First-principles data

formula, space group, theory, reflectivity (450 nm) [%], reflectivity (550 nm) [%], reflectivity (633 nm) [%], reflectivity (650 nm) [%]
rhombohedral Ga₂Mg₂SrZn₂, R-3m, r²SCAN, 61, 58, 50, 49
orthorhombic CsPtSn₂, Cmcm, r²SCAN, 33, 44, 49, 47
orthorhombic Cu₅RhSc₆, Cmmm, r²SCAN, 30, 38, 51, 53
trigonal CO₂Zr₆, P-31m, r²SCAN, 45, 44, 47, 48
tetragonal AcAl₄PtSi₂, P4/mmm, r²SCAN, 54, 53, 53, 52
hexagonal Dy₆FeSb₂, P-62m, r²SCAN+rVV10, 36, 40, 45, 46
cubic Ga₂Mg₃Ni₆, Im-3m, r²SCAN, 59, 59, 61, 63
CrCoPt2, I4/mmm, r²SCAN, 57, 63, 66, 67
hexagonal CaCo₃Ge₂, P6/mmm, r²SCAN, 45, 46, 49, 50
SrCuAu, P-6m2, r²SCAN, 49, 48, 50, 49
tetragonal GaHf₂Ru₅Si₂, P4/mbm, r²SCAN, 49, 49, 49, 49
cubic AgCoY₄, F-43m, r²SCAN, 62, 55, 57, 57